## intermetallic TiTa<sub>6</sub>W in Pm-3, cubic, Mn incorporated on the Ti sublattice (Mn<sub>Ti</sub>), 1 out of 4
DFT-PBEsol results
ΔE<sub>sub</sub>: 0.03 eV

## Y<sub>2</sub>AsSb in R-3m, rhombohedral, Hf incorporated on the Y sublattice (Hf<sub>Y</sub>), 1 out of 14
DFT-r2SCAN results
ΔE<sub>sub</sub>: 1.64 eV

## CeIrGe<sub>3</sub> (cerium iridium germanide) in I4mm, tetragonal, Al incorporated on the Ge sublattice (Al<sub>Ge</sub>) (4-fold site), 1 out of 15
DFT (LDA) results
remark: doubtful: it includes the strain energy of another functional's geometry
ΔE<sub>sub</sub>: -0.36 eV

## MgHgZn<sub>2</sub>S<sub>4</sub> (magnesium mercury zinc sulfide) in I-42m, tetragonal, Se incorporated on the S sublattice (Se<sub>S</sub>), 1 out of 16
r²SCAN+D3(BJ) results
ΔE<sub>sub</sub>: 0.40 eV

## Zn<sub>2</sub>Mo<sub>3</sub>O<sub>8</sub> (zinc molybdenum oxide) in P6<sub>3</sub>mc, hexagonal, Sn incorporated on the Mo sublattice (Sn<sub>Mo</sub>), 1 out of 6
DFT-PBEsol results
remark: doubtful: the cells may differ in a second way, such as a distortion that only some of them made, so their differences needn't come from the stated change
ΔE<sub>sub</sub>: 2.32 eV

## intermetallic Pd<sub>2</sub>Au<sub>7</sub> in P-31m, trigonal, Ni incorporated on the Au sublattice (Ni<sub>Au</sub>) (next to 6 Au and 6 Pd), 1 out of 21
DFT-r2SCAN results
ΔE<sub>sub</sub>: 0.74 eV

## SbTe in P-3m1, trigonal, Mo incorporated on the Sb sublattice (Mo<sub>Sb</sub>) (site 1 of 3), 1 out of 18
HSE06+D3(BJ) results
remark: doubtful
ΔE<sub>sub</sub>: 0.13 eV

## Yb<sub>2</sub>FeS<sub>4</sub> (ytterbium iron sulfide) in I4<sub>1</sub>/amd, tetragonal, Cu incorporated on the Fe sublattice (Cu<sub>Fe</sub>), 1 out of 4
SOGGA results
remark: doubtful: it includes the strain energy of another functional's geometry
ΔE<sub>sub</sub>: -0.65 eV